Computed values

At the r2SCAN level, a small electron polaron in Sr2VN3 [C2/c] (remark: no self-trapped carrier was found) shows a trapping energy of 0.00 eV.